Within r2SCAN+rVV10, the etch step *TiF2 + HF(g) → *TiF2-F + H (on 1 O) (HF splitting its H-F bond) on fluorinated (110) facet of rutile-phase TiO₂ bearing 5.2 terminally bonded and 5.2 bridge-bonded fluorine atoms per nm² (site with one Ti having initial d(Ti–O) = 1.86, 1.90, 1.90, 2.02 Å and d(Ti–F) = 1.97, 1.97 Å, cell area 1.15 nm²) (remark: sensitive to the slab's thickness; the surface is metastable, as it has a lower form) is found to have a Bader charge on the reacting Ti atom in the transition state of 2.41 e, a Bader charge on the reacting O atom in the transition state of -1.27 e, a Bader charge on the reacting F atom in the transition state of -0.65 e and a Bader charge on the reacting H atom in the transition state of 0.67 e.